DFT results

[DFT (PBEsol)] rutile stannic oxide(001) slab, slab thickness = 8.0 Å: mean distance to the nearest neighbour = 2.003 Å, distance between the film's outermost nuclei = 6.636 Å, shortest distance between two atoms = 1.962 Å
[DFT (PBE)] PdNiSi2 (Pmc21), (010) surface, 11.9 Å film: mean distance to the nearest neighbour = 2.349 Å, distance between the film's outermost nuclei = 10.68 Å, shortest distance between two atoms = 2.305 Å